RPBE on rescaled PBEsol geometries gives a kink in the [011]-oriented step on the (100) surface of copper [Fm-3m] (unreconstructed, from the vicinal (29 -5 3) surface with kinks 10.1 Å apart and terraces 9.1 Å wide) (remark: the same calculation in r2SCAN+rVV10 missed its lab check; not converged with the slab's thickness or the k-mesh) a kink formation energy of 103 meV, a mean distance between thermal kinks (estimated at 25 °C for independent kinks) of 7.3 nm, a mean distance between thermal kinks (estimated at 200 °C for independent kinks) of 1.8 nm and a mean distance between thermal kinks (estimated at 400 °C for independent kinks) of 1.0 nm.
r2SCAN+rVV10 gives tetragonal (P42/nmc) HfO2 (clamped to the polar phase's (101) plane at +1% biaxial strain, in its own lowest orientation) an effective coordination number of Hf of 6.5, a mean bond length of Hf of 2.138 Å, an effective coordination number of O of 3.3 and a mean bond length of O of 2.138 Å.
r²SCAN predicts that amorphous indium gallium zinc oxide (In:Ga:Zn = 3:1:1 in atomic ratio) with interstitial hydrogen (168-atom sample no. 8, Fermi level at the conduction band minimum, against ½H2) (remark: a learned potential made the glass; the activation energy is too high, to judge by measurements) has a lowest formation energy plus long-range migration barrier (charge +1) of -0.18 eV.
RPBE//rev-vdW-DF2 gives the H-transfer step from adsorbed Ir(CH2CHCH2)3 to the Ir(111) surface, Ir(CH2CHCH2)3* → Ir(CH2CHCH2)2(CH2CHCH)* + H* (remark: this method puts whole depositions too far uphill) a reaction energy (each species adsorbed separately) of -1.51 eV.
LC-ωPBE-D3(BJ)/SMD//B3LYP-D4 gives the aqueous oxidation of the Ge-Ge bond of GeH2(GeH3)-GeH3 (a cluster model of germanium) by Cl2 (3 further explicit waters, etchant at 1 mol/L, one-step oxidation) (remark: this method missed its lab check; the change with temperature is unreliable; ωB97M-V's barriers for Ge and SiGe are far above those from measured etch rates) a log10 of the Eyring rate per bond in s⁻¹ (80 °C, 1 mol/L of etchant) of -6.3.
r2SCAN+rVV10 predicts that a loss peak (mostly the Si-H stretch of SiH bonded to Ge and two Si) in the infrared difference spectrum (after less before, reacting groups only, field normal to the surface, 20 cm-1 line width) of the step SiH4(g) → SiH3* + H* (at two bonded surface atoms (bare Ge and bare Ge)) on H-terminated Si(110) (apart from the reaction site) (1.3 nm² cell) (remark: the product may have lower forms) has a harmonic wavenumber of 2128 cm-1.
optB88-vdW//r2SCAN+rVV10 gives an inhibitor layer of butyltrihydroxysilane (bound by Si(nBu)(OH)3 → SiC4H11O3* + ½ H2) on clean Ru(0001) surface (1.57 nm² cell) (remark: r2SCAN+rVV10 missed its lab check on layers' densities and losses) a reaction energy per added molecule (from 0 to 0.6 per nm²) of -1.66 eV, a reaction energy per added molecule (from 0.6 to 1.3 per nm²) of -1.84 eV, a reaction energy per added molecule (from 1.3 to 1.9 per nm²) of -2.52 eV, a reaction energy per added molecule (from 1.9 to 2.5 per nm²) of -2.18 eV, a reaction energy per added molecule (from 2.5 to 3.2 per nm²) of -2.29 eV and a reaction energy per added molecule (from 3.2 to 3.8 per nm²) of -2.69 eV.
HSE06 predicts that Ru migration by the interstitial mechanism in monoclinic ZrO2 [P21/c] (path: the lowest for long-range travel along one line, charge +4) (remark: a rival form or path lies close; the supercell may bias an open shell's anisotropy; not checked against measurements) has a lowest principal value of the saddle's elastic dipole less the ground state's orientation average (positive if it expands the crystal) of 1.4 eV, a middle principal value of the saddle's elastic dipole less the ground state's orientation average (positive if it expands the crystal) of 12.8 eV and a highest principal value of the saddle's elastic dipole less the ground state's orientation average (positive if it expands the crystal) of 17.3 eV.
rev-vdW-DF2 gives AlI* + * → Al* + I* on Mo(321), with * a surface site (remark: this method missed its lab check) an activation barrier from the adsorbed reactant of 0.06 eV and an energy of the transition state relative to the gas-phase reactant of -4.03 eV.
HSE06 ΔSCF on r2SCAN+rVV10 geometries predicts that an F atom (bonded to C; one of 3 alike) of intact adsorbed CF3COOH on dried amorphous SiO2, with strained, exposed Si and 1.4 free OH per nm² (coverage 0.69 per nm²) (remark: not checked against measurements; one small patch, and a learned potential made the glass; the surface is metastable, as it has a lower form; at best metastable, as a reacted form is lower) has a core-level F 1s binding-energy shift (relative to F bonded to C in gaseous CF3COOH) of 0.80 eV.
r2SCAN with semicore states predicts that an In atom (bonded to 5 O at 2.10 to 2.24 Å) in amorphous InGaZnO4 of low density (5.53 g/cm³) (defect-free, quenched sample 5) (remark: such values missed their lab check, which had only other elements; a learned potential made the glass) has a quadrupole coupling C_Q of ¹¹⁵In of -169 MHz.
GGA-PBEsol gives wurtzite GaN with Mg on 25% of the cation sites and Zr on 25% of the cation sites (stress-free, one quasi-random Ga24Mg12Zr12N48 cell, lowest unconstrained path found for polarization reversal in 48 formula units) (remark: not checked against measurements) a switching barrier of 64.3 meV per formula unit.
r²SCAN predicts that N_O in amorphous Ga-Zn oxide (Ga:Zn = 1:1) (at an O site originally bonded to Ga at 1.83 Å, Ga at 1.88 Å, Zn at 1.99 Å, Fermi level at the conduction band minimum, against ½N2 and ½O2) (remark: a learned potential made the glass; not checked against measurements, and a related check on crystals missed; one site in one model) has a formation energy (charge +1) of 5.48 eV and a formation energy (charge -1) of 3.42 eV.
PBEsol ΔSCF on r2SCAN+rVV10 geometries gives a surface O atom (bonded to H and Al; accepting an H bond from O; level with the surface's top heavy atom; one of 5 alike) of α-Al2O3 with a hydroxylated (1-102) facet carrying terminal OH at 4.1 nm⁻² and bridged OH at 4.1 nm⁻² a core-level O 1s binding energy (from the vacuum level, calibrated to one measured line) of 536.37 eV and a core-level O 1s binding-energy shift (relative to the substrate's own line) of 0.50 eV.
transition-state theory on rev-vdW-DF2//r2SCAN+rVV10 predicts that the reaction N-H* + Ru(acac)3 → N-Ru(acac)2* + Hacac (Ru(acac)3 = tris(acetylacetonato)ruthenium) at a full inhibitor layer of acetic acid (bound by AcOH + NH2* → C2H3O2* + NH3; 4.3 per nm²), less one molecule per cell, on amorphous Si3N4 film surface with NH2 and NH site densities of 4.3 and 4.3 nm⁻², respectively (1.16 nm² cell, gas at 10 Pa) (remark: not checked against measurements; from a constrained structure, not a true saddle; its edge-sharing tetrahedra may be unusually reactive; one patch of a glass that a learned potential made; the slab has a lower form; with estimated vibrations) has a log10 of the net rate per site in s⁻¹, ignoring competing reactions (150 °C) of -25.4, a log10 of the net rate per site in s⁻¹, ignoring competing reactions (250 °C) of -21.3 and a log10 of the net rate per site in s⁻¹, ignoring competing reactions (350 °C) of -18.5.
r2SCAN+rVV10 on rescaled r2SCAN geometries predicts that C at a vacancy trap on the Al sublattice of OsAl [Pm-3m] (C next to 4 Os and 1 Al) (remark: not checked against measurements; the lone vacancy reconstructs, with one Os atom moved from its own site to a site of Al) has a binding energy of interstitial C to the vacancy (positive if they attract, without zero-point energy) of 0.78 eV and a binding energy of interstitial C to the vacancy (positive if they attract, with zero-point energy from r2SCAN) of 0.80 eV.